Simulation summary

Within DD-PBE0 on HSE06 geometries, a complex of a vacancy on the O sublattice and a Ti substitutional on Hf in monoclinic HfO$_2$ (space group P2$_1$/c) (charge 0, spin 1, on the O site with 3 Hf at a mean 2.08 Å, about C1 symmetry, nucleus: Hf with 6 O at 2.03 to 2.16 Å, 4.08 Å from the atom with the most spin) (remark: hardly checked against measurements for such a metal; the isotropic part lacks core polarization) is found to have a Hf-177 isotropic HFCC of 40.0 MHz and a ¹⁷⁷Hf dipolar HFC A$_{dip}$ (A∥ = A$_{iso}$ + 2A_dip) of 3.55 MHz. Within PBEsol on HSE06 geometries, interstitial H in HfSiO4 (space group I41/amd) (charge 0, spin 1/2, about C2 symmetry, nucleus: Hf with 8 O at 2.11 to 2.26 Å, 4.14 Å from the atom with the most spin, mean of 2 alike) (remark: this charge is never the stable one; the isotropic part lacks core polarization) is found to have a Hf-177 isotropic HFCC of 15.1 MHz and a ¹⁷⁷Hf dipolar HFC A$_{dip}$ (A∥ = A$_{iso}$ + 2A_dip) of 1.21 MHz. N on O's site next to a vacancy of O in HfZrO4 (space group Pc) (polar orthorhombic phase, Hf and Zr in alternate (001) planes, charge 0, spin 1/2, on the O site with 1 Hf and 2 Zr at a mean 2.11 Å and the O site with 2 Hf and 2 Zr at a mean 2.19 Å, about C1 symmetry, nucleus: Hf with 5 O at 2.08 to 2.19 Å and 1 N at 2.13 Å, 3.93 Å from the atom with the most spin) was studied in PBEsol on HSE06 geometries (remark: the isotropic part lacks core polarization), where its Hf-177 isotropic HFCC equals 66.9 MHz and its ¹⁷⁷Hf dipolar HFC A$_{dip}$ (A∥ = A$_{iso}$ + 2A_dip) equals 6.96 MHz.